Simulation summary

DFT (r2SCAN) predicts that KGeTaO5 (P-1) has a B_0 of 78 GPa.
DFT (r2SCAN) predicts that HgCd4O5 (I4/m) has a B_0 of 146 GPa.
r2SCAN+rVV10 predicts that HgHfSe2 (P-3m1) has a B_0 of 26 GPa.
DFT (PBEsol) gives rock-salt cadmium(II) sulfide a B_0 of 84 GPa. Experimentally, CdS (wurtzite, P63mc) has a bulk modulus of 62.7 GPa.
DFT (r2SCAN) predicts that Mg2HfGe5Se12 (P312) has a B_0 of 24 GPa.
DFT (r2SCAN) predicts that TiV2O4 (Cmmm) has a B_0 of 133 GPa.
DFT (r2SCAN) gives tetragonal lutetium pyrogermanate a B_0 of 157 GPa.
r2SCAN+U gives iron oxyfluoride (Pnma) a B_0 of 129 GPa.
DFT (r2SCAN) predicts that Mg2Zr3N5 (C2/m) has a B_0 of 217 GPa.
DFT (PBEsol) gives Y5CuAgBi (Fmmm) a B_0 of 61 GPa.
r2SCAN+rVV10 predicts that Cs3RbPtTe (Pmn21) has a B_0 of 15 GPa.
DFT (PBEsol) gives YDS (Pcca) a B_0 of 121 GPa. In the lab, Y2Si2O7 (γ, P21/c) shows a bulk modulus of 112 GPa (ceramic).
DFT (r2SCAN) predicts that LuB2C2 (P4/mbm) has a B_0 of 193 GPa.
DFT (r2SCAN) gives titania (P21/c) a B_0 of 226 GPa. Experimentally, TiO2 (tetragonal) has a bulk modulus of 206 GPa (polycrystal, 293 K, isotropic average from single-crystal data).
r2SCAN+rVV10 gives MgCd2Se3 (Cmc21) a B_0 of 53 GPa.
r2SCAN+rVV10 gives NaAgGeSeS2 (Cc) a B_0 of 35 GPa.
DFT (r2SCAN) gives Zr2CO (P63/mmc) a B_0 of 209 GPa.
DFT (r2SCAN) predicts that Zr2Ga (P63/mmc) has a B_0 of 113 GPa.
DFT (r2SCAN) predicts that SrCo7Si3 (P4/nmm) has a B_0 of 63 GPa.
DFT (r2SCAN) gives NiCo3Sn6Te6 (P1) a B_0 of 76 GPa.
r2SCAN+D4 gives Li2VO3(OH) (P21) a B_0 of 56 GPa.
DFT (r2SCAN) gives Mn2FeOs2Ir (Pmma) a B_0 of 220 GPa.
r2SCAN+rVV10 predicts that Na2SrO2 (P-3m1) has a B_0 of 71 GPa.
DFT (r2SCAN) gives FeNi24Ga4Ge3 (Pm-3m) a B_0 of 208 GPa.